First-principles data

crystal; system; functional; remark; result
CH3C(O)2CHC(CH3)O* → CH3C(O)2CHC(CH2)O* + H* on Mo(110); -; harmonic transition-state theory on rev-vdW-DF2; this method missed its lab check on barriers; "log10 of the forward rate constant in s⁻¹ (200 °C) 9.1; log10 of the forward rate constant in s⁻¹ (300 °C) 9.8; log10 of the forward rate constant in s⁻¹ (400 °C) 10.2; log10 of the backward rate constant in s⁻¹ (300 °C, per site at unit coverages) 4.8"
solid Ga2(NEt2)2(tBu)2Cl2; crystal of discrete molecules packed in P-1, 1 f.u. in the primitive cell; r2SCAN+rVV10//rev-vdW-DF2; "the same calculation in rev-vdW-DF2 missed its lab check on differences between like compounds; melting and decomposition are ignored; a very soft mode may overstate the entropy and pressure"; "log10 of the vapor pressure in Pa (25 °C) -7.0; log10 of the vapor pressure in Pa (150 °C) 0.1; log10 of the vapor pressure in Pa (200 °C) 1.9; log10 of the vapor pressure in Pa (250 °C) 3.4; sublimation temperature at a vapor pressure of 1 Torr 479 K"
bismuth-doped tetragonal ZrO2 (space group P42/nmc) with Bi on 18.8% of its cation sites and compensating vacancies on 4.69% of its O sites; zero stress, one Zr26Bi6O61 special quasirandom structure (SQS); DFT-LDA; not checked against measurements; theoretical band gap (counting any defect levels) 3.0 eV
second transition state in the aqueous cleavage of the Ge-Ge bond of GeH2(OH)-GeH3 (a cluster model of germanium) by water; "3 further explicit waters, in pure water, direct path with no adduct; at this point: H transfer"; ωB97M-V/SMD//B3LYP-D4; -; "intrinsic atomic orbital charge on the central Ge 1.18 e; intrinsic atomic orbital charge on the leaving Ge -0.19 e"